First-principles data

We ran rev-vdW-DF2 on RhNi2AgAl4 (#123) and found that its E_f is -0.55 eV per atom.
We ran r²SCAN+SOC on Rb4ZnSb2 (R-3m) and found that its E_f is -0.56 eV per atom.
We ran LDA on stannite Cu2CdGeTe4 (remark: doubtful: it includes the strain energy of another functional's geometry) and found that its E_f is -0.09 eV per atom.
When Os4Si3Ge (R3) is calculated with HSE06, the E_f is -0.38 eV per atom.
We ran HSE06 on Ba4SbCl5 (#71) and found that its E_f is -2.37 eV per atom.
When ZrTa2N (#129) is calculated with r²SCAN, the E_f is -0.95 eV per atom.
When SrCoS2O8 (#12) is calculated with r²SCAN, the E_f is -1.91 eV per atom.
We ran r²SCAN on Rb2AuCl (#160) and found that its E_f is -1.21 eV per atom.
We ran LAK on TaCu3 (#221) and found that its E_f is 0.39 eV per atom.
We ran r²SCAN on In4P2NSb (#25) and found that its E_f is -0.14 eV per atom.
We ran TM on SrMgYWO6 (Cm) and found that its E_f is -2.72 eV per atom.
When Hf2Zr2CN3 (Pmmm) is calculated with OFR2, the E_f is -1.79 eV per atom.
We ran GGA-PBEsol on SrZn2O3 (#71) and found that its E_f is -1.91 eV per atom.
We ran optB88-vdW on ordered GaTe0.5Se0.5 (#160) and found that its E_f is -0.48 eV per atom.
We ran GGA-PBEsol on MgCd5Pt4Au2 (I4/mmm) and found that its E_f is -0.36 eV per atom.
We ran rev-vdW-DF2 on ordered In1.5Ga0.5Ge2O7 (#166) (remark: doubtful: it includes the strain energy of another functional's geometry) and found that its E_f is -1.75 eV per atom.